1. Lu2Ba2O5 in Ima2: r²SCAN ε_elec from r2SCAN 3.78
2. Ga5P3Se3 in Pmm2: r²SCAN ε_elec from r2SCAN 8.21